Task: estimate the r2SCAN+rVV10 result for a C6 Sr2 Th1(100) slab (P2₁/c, no. 14).
Answer: surface energy per unit area 0.66 J m⁻²

Q: What does r2SCAN give for O5 Ta1 V1 (Pnma, no. 62)?
A: The calculated density is 4.50 g/cm^3, the formation energy with respect to competing phases is -39 meV/atom and the atomisation energy per atom is 6.67 eV/atom.

Q: What does VASP (HSE06, coarse mesh) give for simulated Ga₄AsSb₃?
A: The radiative recombination constant B is 0.783 10⁻¹⁰ cm³/s, the direct hole Auger coefficient Cp (log10) is -28.83 cm⁶/s and the energy of the lowest X or L valley above the Γ valley is -0.220 eV.

Q: What does PBEsol give for hexagonal (2H) GaN of thickness 7 µm and dopant concentration 1·10¹⁶ cm⁻³?
A: The energy relative to the constituent binaries is 0.0 meV/atom.